Simulation summary

PET-OMat-S (machine-learned potential) run on trigonal C₃NbSiW [P3m1], +0.8% biaxial strain parallel to (10-10) finished: energy difference ΔE with respect to the unstrained lattice = 1.538 meV atom⁻¹, average in-plane normal stress (+ tensile, − compressive) = 2.672 GPa